First-principles data

RPBE//r²SCAN+rVV10 gives the reaction GeH4(g) → GeH3* + H* (dissociative adsorption) at the two atoms of the upper terrace's last dimer (bare Si and bare Si) on otherwise H-passivated Si(001)-2×1 surface with rebonded SB steps (4.73 nm² simulation cell) (remark: not checked against measurements) a binding energy before reaction (negative if bound) of 0.06 eV and a ΔE_rxn from the separated reactants to the product of -1.91 eV.